RPBE gives the (110) surface of Ni3Al2 (I4/mmm) an adsorption energy of H by RPBE of -0.38 eV, an adsorption energy of OH by RPBE of -0.30 eV and an adsorption energy of H less that of OH by RPBE of -0.08 eV.